Simulation summary

N trapped at a vacancy of C in NbC (space group Fm-3m) (N next to 6 Nb) was studied in PBEsol on rescaled r²SCAN geometries (remark: not checked against measurements), where its binding energy of interstitial N to the vacancy (positive if they attract, without zero-point energy) equals 4.76 eV and its binding energy of interstitial N to the vacancy (positive if they attract, with zero-point energy from r2SCAN) equals 4.77 eV.
Within RPBE on rescaled r²SCAN geometries, N trapped at a vacancy of Al in PtAl2 (space group Fm-3m) (N next to 4 Al, one Pt atom moved from its own site to a site of Al) (remark: not checked against measurements; the lowest interstitial has a host atom off its site, which may take a high barrier to reach; in the undisturbed crystal it would dissolve less, bind to vacancies much more strongly and perhaps move faster; a site further from the vacancy may bind it more) is found to have a binding energy of interstitial N to the vacancy (positive if they attract, without zero-point energy) of 0.16 eV and a binding energy of interstitial N to the vacancy (positive if they attract, with zero-point energy from r2SCAN) of 0.16 eV.
Within r²SCAN, nitrogen trapped by the phosphorus vacancy in molybdenum phosphide (MoP) (space group P6̄m2) (N next to 6 Mo) (remark: not checked against measurements) is found to have a binding energy of interstitial N to the vacancy (positive if they attract, without zero-point energy) of 3.52 eV and a binding energy of interstitial N to the vacancy (positive if they attract, with zero-point energy) of 3.60 eV.